Computed values

orthorhombic NbW2MoSe8 (space group Imm2) by GFN1-xTB (tight binding) → near-Fermi-level density of states (DOS, window half-width ≈ 0.4 eV) 0.315 states/eV per atom, Voigt–Reuss–Hill shear modulus 29.00 GPa, Young's modulus (Voigt–Reuss–Hill average) 73.40 GPa, VRH Poisson's ratio 0.266
monoclinic ordered PdSe1.5S0.5 (space group Pc), As_{Se} center (site 2 of 3), 8.33% As by optB88-vdW → near-Fermi-level density of states (DOS, window half-width ≈ 0.4 eV) 0.543 states/eV per atom
monoclinic Ti2NbTa2C5 (space group Cm), Nb_{Ti}× center (site 1 of 2), 30-atom cell by GGA-PBEsol → near-Fermi-level density of states (DOS, window half-width ≈ 0.4 eV) 0.313 states/eV per atom
Nb2CN (space group R-3m), Ti substituting for Nb, 25% Ti by r2SCAN meta-GGA → near-Fermi-level density of states (DOS, window half-width ≈ 0.4 eV) 0.332 states/eV per atom
ZrMo3Te8 (space group Pm), Bi substituting for Te (site 3 of 8), 1 in 16 by rVV10 → near-Fermi-level density of states (DOS, window half-width ≈ 0.4 eV) 0.554 states/eV per atom
hexagonal TiReSi (space group P-62m) by WC → near-Fermi-level density of states (DOS, window half-width ≈ 0.4 eV) 0.277 states/eV per atom
trigonal ordered W0.5Mo0.5N (space group P3m1), S_{N} center (site 1 of 8), 4.17% S by rev-vdW-DF2 → near-Fermi-level density of states (DOS, window half-width ≈ 0.4 eV) 0.414 states/eV per atom
4H-elemental silver (space group P63/mmc), Pt_{Ag} center (site 1 of 2), 25% Pt by TPSS → near-Fermi-level density of states (DOS, window half-width ≈ 0.4 eV) 0.336 states/eV per atom
orthorhombic TaWMo2Se8 (space group Pmm2), V_{Se}× center (next to 2 Mo and 1 Ta), 24-atom cell by GFN1-xTB (tight binding) → near-Fermi-level density of states (DOS, window half-width ≈ 0.4 eV) 0.225 states/eV per atom
cubic LiBeIrCu (space group F-43m), Ni_{Ir} center, 25% Ni by GGA-PBE (remark: doubtful) → near-Fermi-level density of states (DOS, window half-width ≈ 0.4 eV) 0.294 states/eV per atom
alpha-ZrSi (space group Pnma), neutral Si interstitial, 32-atom cell by GGA-PBE → near-Fermi-level density of states (DOS, window half-width ≈ 0.4 eV) 0.346 states/eV per atom
LiPdAl2 (space group Fm-3m), Mn substituting for Li, 1 in 8 by DFT-LDA → near-Fermi-level density of states (DOS, window half-width ≈ 0.4 eV) 0.275 states/eV per atom